r2SCAN+rVV10 shifted to the HSE06 gap predicts that C12H19N3O4 (Pc, no. 7) has an optical absorption edge at 1 μm⁻¹ (direct transitions only) of 2.88 eV, a calculated blueshift of the absorption onset from the bandgap of 0.08 eV, an optical absorption edge at 10 μm⁻¹ (direct transitions only) of 2.88 eV, a direct contribution to the absorption coefficient at 589 nm of 0.00 per μm and an ideal solar cell efficiency η (thickness L = 0.5 μm, direct absorption) of 4.5 %.